RPBE//r2SCAN+rVV10 gives the reaction B(C2H5)3(g) + NH2* → NH(B(C2H5)2)* + C2H6(g) (exchange with a surface group; the two bonds swap partners) at a surface Al atom on otherwise bare AlN(10-10) surface (a neighbouring N is H-terminated, 1.23 nm² supercell) (remark: not checked against measurements) an activation barrier (from the adsorbed state) of 1.73 eV, a transition-state energy (relative to the separated reactants) of 1.29 eV and a reverse barrier (from the adsorbed products) of 2.18 eV.
HSE06-D3(BJ)//r2SCAN+rVV10 predicts that the etch step *InBr + Br2(g) → *InBr-Br + Br (on 1 P), where Br is shared with In (Br2 splitting its Br-Br bond; once the site has reacted with 1 Br2) on pristine InP(110) surface (surface unit cell of 1.47 nm²) (remark: not checked against measurements; a higher saddle may lie on the way; a lower path may exist; the saddle covers only a later part of the step) has an activation barrier (from the start of the path) of 0.69 eV and a transition-state energy (relative to the separated reactants) of -1.85 eV.
ωB97M-V//r2SCAN+rVV10 gives the ligand transfer F* + Zn(CH3)2 → CH3* + ZnF(CH3), which hands CH3 to a top Al atom (originally bonded to 2 O and 2 F) on fluorinated α-Al2O3 (0001) surface with an F coverage of 10.2 nm⁻² (surface unit cell of 1.37 nm²) (remark: r2SCAN+rVV10 missed its lab check on barriers; the starting site has a lower form) an activation barrier (from the adsorbed state) of 0.09 eV, a transition-state energy (relative to the separated reactants) of -0.55 eV and a reverse barrier (from the adsorbed products) of 0.07 eV.
PBE0-D3(BJ) on r2SCAN+rVV10 geometries predicts that the reaction Zn-O + NH3 → Zn-NH2 + H-O of one molecule with one Zn-O bond in ZnSnO3 (amorphous) (one scissile bond of 2.01 Å picked for a low-energy TS, attacked Zn centre bearing 4 O, departing O bearing 2 Sn and 1 Zn at 98° and 132° to the scissile bond) (remark: barely checked against measurements; a learned potential made the glass; other bonds change too; probably about 0.2 eV too low, to judge by coupled cluster on molecules; the search is unsure in glasses with a metal; a higher saddle may lie on the way) has an activation barrier (from the molecule's lowest state beside the bond) of 0.60 eV.
rev-vdW-DF2//r2SCAN+rVV10 gives the etch step (*Ge)2(*GeF)GeF + NH3(g) → (*Ge)2(*GeF)Ge(NH2) + HF(g) (NH3 replacing F) on Ge(100)-2×1 with the dangling bond of every dimer atom saturated by one F (1.28 nm² supercell) (remark: r2SCAN+rVV10 missed its lab check on barriers; a lower path may exist) an activation barrier (from the adsorbed state) of 0.49 eV, a transition-state energy (relative to the separated reactants) of -0.45 eV, a reverse barrier (from an intermediate) of 0.17 eV and an overall barrier (largest rise from any state to a later one, desorption included) of 1.14 eV.
HSE06-D3(BJ)//r2SCAN+rVV10 gives the ligand transfer F* + SiHCl(CH3)2 → Cl* + SiHF(CH3)2, which hands Cl to a top Ga atom (originally bonded to 3 N and 3 F) on GaN(0001), with three F for every four top Ga atoms (1.40 nm² cell) (remark: r2SCAN+rVV10 missed its lab check on barriers; a barrierless path may exist; a higher saddle may lie on the way; the polar slab has an unscreened field) an activation barrier (from the adsorbed state) of 0.65 eV, a transition-state energy (relative to the separated reactants) of -1.04 eV and a reverse barrier (from the adsorbed products) of 0.99 eV.
rev-vdW-DF2 on r2SCAN+rVV10 geometries predicts that the reaction Si-O + NH3 → Si-NH2 + H-O of one molecule with one Si-O bond in amorphous Y2Si2O7 (at the bond with the lowest transition state found) (remark: barely checked against measurements; a learned potential made the glass; probably about 0.2 eV too low, to judge by coupled cluster on molecules; the search is unsure in glasses with a metal; the attacked bond doesn't fully break; includes the molecule's move from another atom, where it may react more easily) has an activation barrier (from the molecule's lowest state beside the bond) of 1.05 eV.
HSE06-D3(BJ)//r2SCAN+rVV10 predicts that the reaction B-O-H* + GaMe3 → B-O-GaMe2* + CH4 (next cycle's ligand exchange; following O-H* + BCl3 → O-BCl2* + HCl and then O-BCl2* + H2O → O-BCl(OH)* + HCl and then O-BCl(OH)* + H2O → O-B(OH)2* + HCl; the grafted B is bonded to one O of the surface) on low-cristobalite SiO2(101) carrying 4.9 single (Q³) SiOH groups per 100 Å² (1.63 nm² surface cell) (remark: r2SCAN+rVV10 missed its lab check on barriers) has an activation barrier (from the adsorbed state) of 1.08 eV, a transition-state energy (relative to the separated reactants) of 0.24 eV, a reverse barrier (from the adsorbed products) of 1.55 eV and an overall barrier (largest rise from any state to a later one, desorption included) of 1.08 eV.
rev-vdW-DF2//r2SCAN+rVV10 gives the reaction Ga(CH3)3(g) + H* → Ga(CH3)2* + CH4(g) (exchange with a surface group; the molecule's C atom bonds to the surface group's H atom, and the rest of the molecule stays on the surface) at a surface P atom on H:GaP(001)-2×2 (1 H/dimer, cell area 1.18 nm²) (remark: not checked against measurements) an activation barrier (from the adsorbed state) of 0.88 eV, a transition-state energy (relative to the separated reactants) of 0.11 eV and an overall barrier (largest rise from any state to a later one, desorption included) of 0.88 eV.
r2SCAN+rVV10 predicts that the reaction SbCl3(g) → SbCl2* + Cl* (dissociative adsorption) at neighbouring atoms of two dimers in one row (bare Si and bare Si) on otherwise hydrogen-covered silicon (001)-(2×1) surface (surface cell area 2.36 nm²) (remark: this method missed its lab check on barriers; no saddle was found) has an activation barrier (from the start of the path) of 0.00 eV.
RPBE//r2SCAN+rVV10 gives the reaction O-H* + ZnEt2 → O-ZnEt* + C2H6 (first ligand exchange) on hydroxylated MgO(111), with 13.1 bridging OH per nm² (0.91 nm² surface cell) (remark: r2SCAN+rVV10 missed its lab check on barriers) an activation barrier (from the adsorbed state) of 1.02 eV, a transition-state energy (relative to the separated reactants) of 1.45 eV, a reverse barrier (from the adsorbed products) of 1.87 eV and an overall barrier (largest rise from any state to a later one, desorption included) of 1.45 eV.
rev-vdW-DF2//r2SCAN+rVV10 predicts that the reaction PH3(g) + Cl* → PH2* + HCl(g) (exchange with a surface group; the two bonds swap partners) at a surface Sn atom next to Ge on Ge(001) surface with a 2×1 surface unit cell and Cl termination (surface cell area 2.56 nm²) (remark: not checked against measurements) has an activation barrier (from the adsorbed state) of 0.72 eV, a transition-state energy (relative to the separated reactants) of 0.48 eV, a reverse barrier (from the adsorbed products) of 0.38 eV and an overall barrier (largest rise from any state to a later one, desorption included) of 0.72 eV.
rev-vdW-DF2//r2SCAN+rVV10 gives the reaction MgCp2 → Mg(C5H5)* + C5H5* (dissociative adsorption) on bare monoclinic HfO2(-111) (1.31 nm² surface cell) (remark: r2SCAN+rVV10 missed its lab check on barriers; a lower path may exist) an activation barrier (from the adsorbed state) of 0.32 eV, a transition-state energy (relative to the separated reactants) of -0.58 eV, a reverse barrier of 1.23 eV and an overall barrier (largest rise from any state to a later one) of 0.32 eV.
rev-vdW-DF2//r2SCAN+rVV10 predicts that the ligand transfer F* + AlH(CH3)2 → H* + AlF(CH3)2, which hands H to a top Al atom (originally bonded to 4 F and 2 O) on a-AlOF (surface unit cell of 1.39 nm²) (remark: r2SCAN+rVV10 missed its lab check on barriers; a higher saddle may lie on the way; a lower path may exist; one site of one small amorphous model; the barrier may be largely the molecule's release from another site; the saddle may be that of another motion; the starting site has a lower form) has an activation barrier (from the adsorbed state) of 1.50 eV, a transition-state energy (relative to the separated reactants) of -0.18 eV and a reverse barrier (from the adsorbed products) of 1.26 eV.
RPBE//r2SCAN+rVV10 gives the reaction Zn(C2H5)2(g) → ZnC2H5* + C2H5* (dissociative adsorption) at the two atoms of one dimer (bare As and bare As) on InAs(001)-β2(2×4), clean (dimer in the top layer, surface cell of 2.96 nm²) (remark: r2SCAN+rVV10 missed its lab check on barriers; a lower path may exist) an activation barrier (from the adsorbed state) of 1.56 eV, a transition-state energy (relative to the separated reactants) of 1.90 eV, a reverse barrier of 2.13 eV and an overall barrier (largest rise from any state to a later one) of 1.90 eV.
rev-vdW-DF2//r2SCAN+rVV10 predicts that the reaction N2H4 → NHNH2* + H* (dissociative adsorption) on Ti(0001) clean surface (surface cell area 1.19 nm²) (remark: r2SCAN+rVV10 missed its lab check on barriers; its electronic state is in doubt; may bind too weakly, as it quenches the slab's magnetism in r2SCAN+rVV10; r2SCAN+rVV10's magnetism here may be an artefact) has an activation barrier (from the adsorbed state) of 0.15 eV.
rev-vdW-DF2//r2SCAN+rVV10 gives the etch step COF2(g) → COF (on 1 La and 1 O) + F (on 3 La), with the surface's La-O formed (COF2 breaking its C-F bond) on bare (0001) surface of hexagonal La2O3 (1.20 nm² supercell) (remark: not checked against measurements; the path starts from an adduct; the saddle covers only a later part of the step) an activation barrier (from the adsorbed state) of 0.03 eV and a transition-state energy (relative to the separated reactants) of -1.72 eV.
RPBE//r2SCAN+rVV10 predicts that the etch step (*N)Si(OH)3 + H2O(g) → *NH + Si(OH)4(g) (H2O breaking the last Si-N back bond, with a neighbouring group of the surface as the proton's relay; once the site has reacted with 2 H2O) on amorphous Si3N4 with 4.3 NH2 and 4.3 NH per nm² (at the Si that starts bonded to O at 1.62, O at 1.64, O at 1.64 and N at 1.75 Å, whose 1.75 Å bond breaks, 1.16 nm² cell) (remark: r2SCAN+rVV10 missed its lab check on barriers; its edge-sharing tetrahedra may be unusually reactive; one patch of a glass that a learned potential made; one site of one small amorphous model; the surface is metastable, as it has a lower form) has an activation barrier (from the adsorbed state) of 1.23 eV, a transition-state energy (relative to the separated reactants) of 1.02 eV, a reverse barrier (from the adsorbed products) of 1.69 eV and an overall barrier (largest rise from any state to a later one, desorption included) of 1.23 eV.
RPBE//r2SCAN+rVV10 gives the etch step *TaO + *F → TaOF(g) (the Ta is an adatom, and takes F from the terrace) on Ta(110) with 7.3 F per nm² on its terrace (1.23 nm² cell) (remark: not checked against measurements) an activation barrier of 0.24 eV, a reverse barrier (from the adsorbed products) of 0.38 eV and an overall barrier (largest rise from any state to a later one, desorption included) of 3.85 eV.
rev-vdW-DF2//r2SCAN+rVV10 gives the etch step *Zr + *OH + HF(g) + HF(g) → *Zr-F + HF(g) + H2O(g) (HF turning OH into H2O, with a second HF as the proton's relay) on hydroxylated monoclinic ZrO2(-111), with 2.3 terminal OH, 2.3 bridging OH and 2.3 H2O per nm² (1.33 nm² cell) (remark: not checked against measurements; a higher saddle may lie on the way; a lower path may exist; the saddle covers only a later part of the step) an activation barrier (from the start of the path) of 0.24 eV, a transition-state energy (relative to the separated reactants) of -1.57 eV and an overall barrier (largest rise from any state to a later one, desorption included) of 1.34 eV.
rev-vdW-DF2//r2SCAN+rVV10 gives the reaction O-Zr(C5H5)(NMe2)2* + H2O → O-Zr(C5H5)(NMe2)(OH)* + HNMe2 (co-reactant's ligand exchange; following O-H* + ZrCp(NMe2)3 → O-Zr(C5H5)(NMe2)2* + HNMe2; the grafted Zr is bonded to one O of the surface; one surface proton has also moved) on amorphous Ta2O5 with an areal OH density of 4.7 groups/nm² (surface cell area 1.27 nm²) (remark: r2SCAN+rVV10 missed its lab check on barriers; a barrierless path may exist; a lower path may exist; one patch of a glass that a learned potential made; the starting surface has a lower form) an activation barrier (from an intermediate) of 0.65 eV and a transition-state energy (relative to the separated reactants) of -0.39 eV.
HSE06-D3(BJ)//r2SCAN+rVV10 predicts that the etch step H2O2(g) → H2O (near the surface, with no covalent bond to it) + O (on a further Ge and its neighbour Ge), with the surface's Ge-Ge and Ge-Ge parted (the first reaction of H2O2 near the Ge-Ge back bond of (*Ge)(*Si)(*SiH)GeH) on H-terminated Si0.5Ge0.5(100)-(2×1) with one H per dimer atom (near the site: one Ge that starts bonded to Si at 2.38, Ge at 2.44, Ge at 2.44 and Ge at 2.46 Å, 1.22 nm² cell) (remark: r2SCAN+rVV10 missed its lab check on barriers; another bond may react more easily; one random arrangement of the alloy) has an activation barrier (from the adsorbed state) of 1.17 eV, a transition-state energy (relative to the separated reactants) of 0.92 eV, a reverse barrier of 2.10 eV and an overall barrier (largest rise from any state to a later one) of 1.17 eV.
r2SCAN on r2SCAN+rVV10 geometries predicts that the reaction Si-C + CH3OH → Si-OCH3 + H-C of one molecule with one Si-C bond in SiOCN glass (H atomic fraction 11%, model stoichiometry Si40O40N18C10H14) (bond with min. ETS among those tested) (remark: barely checked against measurements; the glass is a bond-switching model; probably about 0.2 eV too low, to judge by coupled cluster on molecules) has an activation barrier (from the molecule's lowest state beside the bond) of 0.10 eV.
RPBE//r2SCAN+rVV10 predicts that the reaction MoCl5 → MoCl4* + Cl* (dissociative adsorption) on Ag(111) clean surface (surface cell area 1.15 nm²) (remark: r2SCAN+rVV10 missed its lab check on barriers) has an activation barrier (from the adsorbed state) of 0.31 eV, a transition-state energy (relative to the separated reactants) of -0.07 eV and a reverse barrier of 0.06 eV.
r2SCAN on r2SCAN+rVV10 geometries predicts that the reaction Si-H + CH3OH → Si-OCH3 + H2 of one molecule with one Si-H bond in silicon (amorphous, hydrogenated, 10 at.% H, cell formula H12Si108) (cleaving one typical 1.5 Å bond, attacked Si center with r_Si–H = 1.50 Å and r_Si–Si = 2.33/2.35/2.48 Å, leaving H coordinated by 1 Si) (remark: barely checked against measurements; a learned potential made the glass; other bonds change too; probably about 0.2 eV too low, to judge by coupled cluster on molecules; the highest of 2 saddles) has an activation barrier (from the molecule's lowest state beside the bond) of 2.38 eV.
r2SCAN+rVV10 gives the reaction Si-O + NH3 → Si-NH2 + H-O of one molecule with one Si-O bond in CaMgSi2O6 (amorphous) (single 1.7 Å bond picked for low TS energy, attacked Si 5-fold coordinated by O, leaving O 2-fold coordinated by Si, bond angle at that O 126°) (remark: barely checked against measurements; a learned potential made the glass; other bonds change too; probably about 0.2 eV too low, to judge by coupled cluster on molecules; the search is unsure in glasses with a metal; includes the molecule's move from another atom, where it may react more easily) an activation barrier (from the molecule's lowest state beside the bond) of 0.60 eV.
RPBE//r2SCAN+rVV10 predicts that the etch step *NH2 + *NH → *N + NH3(g) (NH3 forming from NH2 and a neighbouring NH; once the site has reacted with 3 HCl) on pristine ZrN(100) surface (surface unit cell of 1.36 nm²) (remark: not checked against measurements; a higher saddle may lie on the way; its electronic state is in doubt; the initial surface may have a lower form; the saddle covers only a later part of the step) has an activation barrier of 0.40 eV and an overall barrier (largest rise from any state to a later one, desorption included) of 0.78 eV.
ωB97M-V//r2SCAN+rVV10 predicts that the reaction SbH3(g) → SbH2* + H* (dissociative adsorption; SbH2 goes to the Ga atom and H to the As atom) at two bonded surface atoms (bare Ga and bare As) on unpassivated clean GaAs(110) surface (surface cell area 1.35 nm²) (remark: r2SCAN+rVV10 missed its lab check on barriers) has an activation barrier (from the adsorbed state) of 1.29 eV, a transition-state energy (relative to the separated reactants) of 0.59 eV and a reverse barrier of 1.04 eV.
RPBE//r2SCAN+rVV10 predicts that the reaction O-GaCl2* + H2O → O-GaCl(OH)* + HCl (co-reactant's ligand exchange; following O-H* + GaCl3 → O-GaCl2* + HCl; the grafted Ga is bonded to one O and one OH of the surface) on hydroxylated bixbyite In2O3(111) with 3.4 bridging OH/nm² (surface cell area 1.78 nm²) (remark: r2SCAN+rVV10 missed its lab check on barriers; a lower path may exist; the barrier may be largely the molecule's release from another site) has an activation barrier (from the adsorbed state) of 0.98 eV, a transition-state energy (relative to the separated reactants) of 0.53 eV, a reverse barrier (from an intermediate) of 0.18 eV and an overall barrier (largest rise from any state to a later one, desorption included) of 1.04 eV.
r2SCAN+rVV10 predicts that the reaction O-H* + Si2Cl6 → O-Si(SiCl3)Cl2* + HCl (first ligand exchange; SiCl3 = trichlorosilyl) on hydroxylated wurtzite ZnO(10-10) with 3.0 terminal OH, 3.0 bridging OH and 3.0 H2O per nm² (surface cell area 1.34 nm²) (remark: this method missed its lab check on barriers; a barrierless path may exist; a lower path may exist; a more strongly bound state lies off this path) has an activation barrier (from the adsorbed state) of 0.39 eV.
ωB97M-V//r2SCAN+rVV10 predicts that the ligand transfer F* + CH3COCl → Cl* + CH3COF, which hands Cl to a top Li atom (originally bonded to 5 F) on LiF(100) (1.18 nm² cell) (remark: r2SCAN+rVV10 missed its lab check on barriers; a lower path may exist; the saddle may be that of another motion) has an activation barrier (from the adsorbed state) of 1.27 eV, a transition-state energy (relative to the separated reactants) of 0.88 eV, a reverse barrier (from the adsorbed products) of 1.33 eV and an overall barrier (largest rise from any state to a later one, desorption included) of 1.27 eV.
rev-vdW-DF2 on r2SCAN+rVV10 geometries predicts that the reaction Te-O + HF → Te-F + H-O of one molecule with one Te-O bond in TeO2 (amorphous) (bond with min. ETS among those tested) (remark: barely checked against measurements; a learned potential made the glass; probably about 0.2 eV too low, to judge by coupled cluster on molecules; the molecule may have easier ways to react) has an activation barrier (from the molecule's lowest state beside the bond) of 0.44 eV.